Simulation summary

[r²SCAN+D3(BJ)] ZrSi3S8 [P-3m1, No. 164] (remark: doubtful: the cell and its end members may not have kept one structure): alloy formation enthalpy from the P-3m1 parent compounds SiS2 and ZrS2 = 125.3 meV per atom